crystal & space group & case & functional & remark & result \\
\hline
HCOOH adsorbed on Mo(110) precovered with 2.3 (Cp) per nm² & - & 1.75 nm² cell & optB88-vdW//rev-vdW-DF2 & the same calculation in rev-vdW-DF2 missed its lab check on clean surfaces; the clean surface's cell may differ in width & adsorption energy difference from the bare surface (positive if weaker) 0.08 eV \\
reaction Ni(CH2CHCH2)(Cp)* → Ni(Cp)* + CH2CHCH2* on Ni/Si-terminated NiSi(111) precovered with 2.6 Si per nm² & - & cell cross-section 1.16 nm^2 & RPBE//rev-vdW-DF2 & the clean surface was searched harder than the layer & transition-state destabilisation relative to the clean surface, both energies referenced to the gas (positive = less stable) 0.09 eV \\
the gas-phase dissociative electron attachment e⁻ + WF(NH2) → WF⁻ + NH2 & - & - & r²SCAN-D4//ωB97X-D3(BJ) & not checked against measurements; a ground state's spin is unsure & thermochemical reaction threshold ΔE(0 K) 3.04 eV \\
P21/c ZrO2 with 6.25% of the cations replaced by Al and 6.25% by Ta & - & no applied stress, one SQS realization with cell contents Zr28Al2Ta2O64 & LDA & not checked against measurements & smallest of the three pseudocubic lattice parameters 5.057 Å; pseudocubic lattice parameter bpc, with apc ≤ bpc ≤ cpc 5.124 Å; length of the longest pseudocubic cell edge 5.241 Å \\
the gas-phase reaction ZrCpCl3 → ZrCpCl2 + Cl & - & - & CCSD(T)//PBE0-D3(BJ) & not checked against measurements & ΔH_diss(298 K) of the bond 453.9 kJ/mol \\
gas-phase dissociative electron attachment e⁻ + GeMe3(OPh) → GeMe3⁻ + OPh & - & - & ωB97M-V//ωB97X-D3(BJ) & not checked against measurements & thermochemical reaction threshold ΔE(0 K) 2.14 eV \\
*CF3 → *CF2 + *F over Co(0001) & - & - & RPBE//rev-vdW-DF2 & not checked against measurements & ΔrE for separately adsorbed species -0.46 eV \\
amorphous SiO2 surface bearing 4.1 OH groups per nm² & - & bis(cyclopentadienyl)ruthenium adsorbed on a full inhibitor layer of acetic acid (bound by AcOH + OH* → C2H3O2* + H2O; 3.4 per nm²), less one molecule per cell,, simulation cell cross-section 1.45 nm² & transition-state theory on HSE06-D3(BJ)//r²SCAN+rVV10 & not checked against measurements; one patch of a glass that a learned potential made; the slab has a lower form; with estimated vibrations & Arrhenius Ea for molecular desorption at 250 °C 0.57 eV; common logarithm of k_des in s⁻¹ for the molecularly adsorbed species leaving intact at 150 °C 9.4; common logarithm of k_des in s⁻¹ for the molecularly adsorbed species leaving intact at 250 °C 10.8; common logarithm of k_des in s⁻¹ for the molecularly adsorbed species leaving intact at 350 °C 11.6 \\
Ru interstitial in a-La2O3 & - & charge +3, Fermi level at the gap centre, ⟨lowest-energy site⟩ averaged over the simulation cells & r²SCAN & not checked against measurements; a learned potential made the glass; the glass settled further in some cells & incorporation energy with respect to bulk Ru 1.13 eV; E_sol (ref. free Ru atom) -5.14 eV \\
H-passivated Si(001)-2×1, except at the reaction site, with a single Ga atom in the closest non-bonded top-layer site of the same type & - & reaction SiHCl3(g) → SiHCl2* + Cl* (dissociative adsorption) at the two atoms of one dimer (bare Si and bare Si), no Ga–H bond, A = 2.36 nm² & r²SCAN+rVV10 & this method missed its lab check on barriers & forward reaction barrier from the adsorbed state 0.25 eV; transition state energy with respect to the isolated reactants -0.23 eV; energy barrier of the reverse step 2.21 eV; overall energy barrier (largest rise from any state to a later one) 0.25 eV \\
formation of trigonal-bipyramidal [GaCl(OH)(H2O)3]⁺(aq) from octahedral [GaCl(OH)(H2O)4]⁺(aq) (both singlets) & - & reaction balanced with liquid water & LC-ωPBE-D3(BJ)/SMD//B3LYP-D4 with no outer waters & not checked against measurements & standard free energy change ΔG° at 25 °C -6.5 kJ/mol \\
Ir(110)/wz-Al0.67Sc0.33N(0001)/Ir(110) heterostructure under short-circuit conditions & - & 8 cation monolayers, chemically ordered with zigzag rows of the minor cation, single-domain state, abrupt contacts to fcc Ir strained onto the film & HSE06 band edges on the r²SCAN+rVV10 line-up & this method missed its lab check & electron injection barrier at the electrode from which the polarization points away 2.16 eV; conduction-band offset from the electrode Fermi level (P toward the interface) 1.51 eV; hole injection barrier at the electrode from which the polarization points away 1.89 eV; hole SBH at the interface on the head side of the polarization vector 2.54 eV \\
amorphous InGaZnO4 (cooled at 3 K/ps) & - & Ga atom (with a share of the trapped electrons; neighbours O at 1.86, 1.88 and 2.18 Å; nearest metal Zn at 2.44 Å; 1.67 Å from the defect) at an O vacancy holding one H (charge -1; as H on metal; the missing O was bonded to 1 In, 1 Ga and 2 Zn; nearest metals Ga at 1.7 Å, Zn at 1.9 Å, In at 2.4 Å, Zn at 2.5 Å and Ga at 3.5 Å) & r²SCAN & such values missed their lab check; a learned potential made the glass; it may ionize in a larger cell; metals trap two of the electrons, and in HSE06 such forms are almost never as stable as charge +1 & ⁷¹Ga C_Q 32.2 MHz; asymmetry parameter η of the electric field gradient tensor 0.57 \\
Ru & P63/mmc & (0001)[1-100] shear superimposed on a constant hydrostatic tensile stress of 2 GPa, other stress components relaxed, stress and strain relative to the hydrostatic state & r²SCAN & - & enthalpy per atom relative to the unsheared state at a shear strain of 1.4% 1.6 meV per atom; enthalpy per atom relative to the unsheared state at a shear strain of 3.5% 10.0 meV per atom; enthalpy per atom relative to the unsheared state at a shear strain of 7% 39.0 meV per atom; enthalpy per atom relative to the unsheared state at a shear strain of 10.5% 82.9 meV per atom; enthalpy per atom relative to the unsheared state at a shear strain of 12.2% 108.0 meV per atom; enthalpy per atom relative to the unsheared state at a shear strain of 14% 133.7 meV per atom \\
the gas-phase ligand exchange Cu(dmap)2 + SiH2Cl2 → Cu(dmap)Cl + SiH2ClOCH(CH2N(CH3)2)(CH3) & - & dmap: 1-dimethylamino-2-propoxide & ωB97X-D3(BJ) & - & entropy of reaction at 298 K and 1 bar 27.6 J/(mol K); ZPE contribution to the enthalpy of reaction 4.9 kJ/mol \\
bare Pt(111) & - & reaction Hf(NMe2)4 → C8H23HfN4* + H* (by C-H scission; Hf(NMe2)4 = tetrakis(dimethylamido)hafnium) at a full inhibitor layer of bis(dimethylamino)dimethylsilane (bound by SiMe2(NMe2)2 → SiC6H17N2* + ½ H2; 1.2 per nm²), less one molecule per cell,, 1.67 nm² cell & optB88-vdW//r²SCAN+rVV10 & not checked against measurements & TS energy relative to separated reactants -1.76 eV; transition-state energy relative to the adsorbed state 1.09 eV; transition-state energy difference between the inhibited and uninhibited surfaces (inhibited − uninhibited, each at its best site) 1.15 eV; reaction energy from the separated reactants to the adsorbed products -2.83 eV \\
clean Cu(111) & - & reaction Hf(OtBu)4 → C16H35HfO4* + H* (by C-H scission; Hf(OtBu)4 = tetrakis(tert-butoxo)hafnium) at a full inhibitor layer of butylphosphonic acid (bound by BuPO3H2 → PC4H10O3* + ½ H2; 5.4 per nm²), supercell area 1.48 nm², p_gas = 10 Pa & transition-state theory on rev-vdW-DF2//r²SCAN+rVV10 & not checked against measurements; a surface atom is drawn up, over an unknown barrier; from a constrained structure, not a true saddle; with estimated vibrations & Ea(from adsorbed state, 250 °C) in the Arrhenius rate law 3.08 eV; common logarithm of the forward reaction rate coefficient (per second, from the adsorbed state) at 250 °C -18.1; log10 γ (γ = reaction probability per collision) at 250 °C -35.0 \\
one Pd atom on substrate-free monolayer 1H-WSe2 with an isolated O_Se point defect in the top Se sublayer & - & landing site for approach from below & r²SCAN+rVV10 & this method missed its lab check & atom height above the monolayer mid-plane -2.96 Å \\
hydroxylated (-111) surface of monoclinic HfO2 with 2.3 terminal and 2.3 bridging OH groups per nm² & - & Hf atom (in C9H17HfN2O3; bonded to 2 N and 5 C, and to 2 O of the surface) of the adsorbed product of the step O-Hf(C5H5)(NMe2)2* + O3 → O-Hf(C5H5)(NMe2)(NMeCH2-OOOH)* (earlier: HfCp(NMe2)3 binds at O-H and loses NMe2 as HNMe2), surface coverage 0.76 nm⁻² & PBEsol ΔSCF on r²SCAN+rVV10 geometries & its lab check passed, but had no case like this; the product may have lower forms; less sure for a transition metal in a compound & EB(Hf 4f7/2) − EB(substrate Hf 4f7/2) -0.08 eV \\
wurtzite-type ZnO(0001) after fluorination to 5.6 bridge-bonded F nm⁻² and subsequent adsorption of 0.9 HF nm⁻² & - & 1.08 nm^2 surface supercell & r²SCAN+rVV10 & a rebuilt layer, which a real surface needn't reach; the polar slab has an unscreened field & average Bader charge, before surface modification, on surface Zn atoms that receive 1 added F 1.34 e; q_Zn from Bader analysis, averaged over surface Zn with 1 bonded added F, after modification 1.41 e; mean bond distance ⟨r⟩ before surface treatment for the surviving backbonds to F and O of a surface Zn atom to which the treatment attaches 1 new F 2.039 Å; avg. length of intact Zn–F/Zn–O back bonds, after modification, surface Zn with 1 added F 2.054 Å \\
polar orthorhombic (Pca21) HfO2 with La on 12.5% of the cation sites, Ce on 6.25% of the cation sites and compensating vacancies on 3.12% of the O sites & - & stress-free, one quasi-random Hf26La4Ce2O62 cell, single domain, axis 1 the long one and 3 along the polarization as counted from fluorite & r²SCAN & not checked against measurements; the polar phase is strongly distorted & piezoelectric stress constant e33 -0.77 C m⁻²; piezoelectric stress constant e31 -1.22 C m⁻²; piezoelectric stress constant e32 -0.91 C m⁻²; piezoelectric stress constant e15 0.07 C m⁻²; piezoelectric stress constant e24 0.46 C m⁻² \\
gaseous doublet Ru(SiH3)F4 & - & - & ωB97X-D3(BJ) & spin-contaminated; a species has a lower, rearranged form; a species is a high-lying doublet, not what would really form & electric dipole moment 2.82 D \\
perovskite SrTiO3 with 4 Ba for Sr in 8 formula units & - & one quasi-random cell, (001) film at -3% biaxial strain, space group P42mc, pseudocubic axes a ≤ b & GGA-PBEsol & the same calculation in PBEsol on the r2SCAN+rVV10 structure missed its lab check; for one orientation of the dopants & ion-clamped dielectric constant in the a direction 6.05; high-frequency relative permittivity ε∞ in the b direction 6.05; optical dielectric constant along the c axis 5.15 \\
Ge-doped GaN (P63mc, 2.08% of Ga sites substituted, 9.2×10²⁰ cm⁻³) & - & periodically repeated neutral dopants, lattice constants fixed at the undoped r2SCAN values, no SOC & r²SCAN & not checked against measurements & impurity scattering potential for electrons (rms matrix element times cell volume) at q = 0.61 Å⁻¹ and 1.21 eV from the conduction band edge 65 eV Å³ \\